DFT results

compound, space group, system, method, result, measured
Sr2AlO3H, #107, "neutral Va_{Al}, 35-site supercell", r²SCAN, average nearest-neighbor outward relaxation at the defect site 0.233 Å; max. displacement of host atoms 0.275 Å, -
YB6 (yttrium hexaboride), #221, "(110) face, 5.8 Å thin film", HSE06, "near-Fermi-level density of states (DOS, window half-width ≈ 0.2 eV) 0.305 states/eV per atom", -
V3Cr5(110) surface, #123, 4.0 Å thin film, r²SCAN, calculated electronic band gap 0.0 eV, -
CaAl3Ge, #1, -, optB88-vdW, "near-Fermi-level density of states (DOS, window half-width ≈ 0.4 eV) 0.408 states/eV per atom", -
Ta4ReWMn2, #25, -, HSE06, "near-Fermi-level density of states (DOS, window half-width ≈ 0.4 eV) 0.346 states/eV per atom; Voigt–Reuss–Hill shear modulus 137.1 GPa; polycrystalline Young's modulus (Hill) 350.7 GPa; frequency of the highest optical mode at Γ in the computed cell 296.4 cm⁻¹; ΔE_mix vs. Pmma Ta2WMn and Pmma Ta2ReMn 1.266 meV atom⁻¹; Hill-averaged Poisson ratio 0.279", -
Sr3TiSnO7, #107, -, PBEsol, calculated electronic band gap 1.9 eV, -
Ca4Pd2Au, #166, -, PBEsol, atomic volume 25 Å^3/atom, -
BaPd4BiP2, #123, "As_{Bi}, 1 in every 4 substituted", HSE06, "near-Fermi-level density of states (DOS, window half-width ≈ 0.4 eV) 0.444 states/eV per atom", -
hexagonal yttrium oxide, #164, -, evGW0@r2SCAN, calculated widest band gap in the vicinity of the Fermi level 6.077 eV; calculated HOMO-LUMO energy gap ΔEHL 6.077 eV, Y2O3 (Ia-3): band gap 5.6 eV (approximate value)
Hf2NiC, Cmcm, "(001) surface, 5.1 Å film", vdW-DF3-opt2, "near-Fermi-level density of states (DOS, window half-width ≈ 0.2 eV) 0.707 states/eV per atom", -
Sc6SbSe5(010) surface, #12, 11.6 Å thin film, r²SCAN, mean nearest-neighbour distance 2.682 Å; distance between the top and bottom atomic planes of the slab 9.997 Å; shortest interatomic distance 2.583 Å, -
KCuTe(11-20) surface, #187, 6.6 Å thin film, HISS, conduction band minimum below the vacuum level 2.2 eV, -